4H-SiC | DFT (r2SCAN) | strongest infrared line 801 cm-1 | strongest infrared line's intensity 1687 km/mol | total infrared intensity 2592 km/mol | highest polar longitudinal frequency 978 cm-1 [experimental value: SiC (3C (zincblende), F-43m): zone-centre LO phonon = 974 cm⁻¹ (inelastic X-ray scattering)]
BiMg2CaP (P3m1) | r2SCAN+rVV10 and r2SCAN | strongest infrared line 251 cm-1 | strongest infrared line's intensity 1049 km/mol | total infrared intensity 2276 km/mol | highest polar longitudinal frequency 333 cm-1
BiZrTaO6 (P-31c) | DFT (r2SCAN) | strongest infrared line 242 cm-1 | strongest infrared line's intensity 4857 km/mol | total infrared intensity 14088 km/mol | highest polar longitudinal frequency 685 cm-1
V3Zn2O8 (P1) | r2SCAN+U and HSE06 | strongest infrared line 272 cm-1 | strongest infrared line's intensity 1204 km/mol | total infrared intensity 14561 km/mol | highest polar longitudinal frequency 831 cm-1
CaTiWP3O12 (Cc) | r2SCAN+U and HSE06 | strongest infrared line 926 cm-1 | strongest infrared line's intensity 2344 km/mol | total infrared intensity 18627 km/mol | highest polar longitudinal frequency 1261 cm-1
Sr3Fe2Se6O18 (R-3c) | r2SCAN+U and HSE06 | strongest infrared line 655 cm-1 | strongest infrared line's intensity 3030 km/mol | total infrared intensity 18204 km/mol | highest polar longitudinal frequency 868 cm-1
KCaCO3F (P-6m2) | DFT (r2SCAN) | strongest infrared line 1474 cm-1 | strongest infrared line's intensity 2327 km/mol | total infrared intensity 3488 km/mol | highest polar longitudinal frequency 1557 cm-1
cristobalite-like GeSe2 (I-42d) | r2SCAN+rVV10 and r2SCAN | strongest infrared line 265 cm-1 | strongest infrared line's intensity 288 km/mol | total infrared intensity 532 km/mol | highest polar longitudinal frequency 305 cm-1
As2Se3 (P-1) | r2SCAN+rVV10 and r2SCAN | strongest infrared line 221 cm-1 | strongest infrared line's intensity 177 km/mol | total infrared intensity 450 km/mol | highest polar longitudinal frequency 277 cm-1
AlSr2GeP (P2_1/m) | r2SCAN+rVV10 and r2SCAN | strongest infrared line 287 cm-1 | strongest infrared line's intensity 862 km/mol | total infrared intensity 2540 km/mol | highest polar longitudinal frequency 482 cm-1
monoclinic ErLiO2 | DFT (r2SCAN) | strongest infrared line 285 cm-1 | strongest infrared line's intensity 604 km/mol | total infrared intensity 2801 km/mol | highest polar longitudinal frequency 707 cm-1
C2H6K3O8P (P-1) | r2SCAN+rVV10 and r2SCAN | strongest infrared line 3178 cm-1 | strongest infrared line's intensity 1806 km/mol | total infrared intensity 11938 km/mol | highest polar longitudinal frequency 3578 cm-1
monoclinic MnSO3·3H2O | r2SCAN+U+rVV10 and HSE06 | strongest infrared line 3273 cm-1 | strongest infrared line's intensity 1947 km/mol | total infrared intensity 13764 km/mol | highest polar longitudinal frequency 3518 cm-1
raspite (PbWO4) (P21/c) | DFT (r2SCAN) | strongest infrared line 567 cm-1 | strongest infrared line's intensity 1151 km/mol | total infrared intensity 6104 km/mol | highest polar longitudinal frequency 902 cm-1
Pd2BaS4 (P2_1/m) | DFT (r2SCAN) | strongest infrared line 469 cm-1 | strongest infrared line's intensity 171 km/mol | total infrared intensity 849 km/mol | highest polar longitudinal frequency 476 cm-1
SnIn2SrO6 (R-3) | DFT (r2SCAN) | strongest infrared line 411 cm-1 | strongest infrared line's intensity 3076 km/mol | total infrared intensity 5721 km/mol | highest polar longitudinal frequency 595 cm-1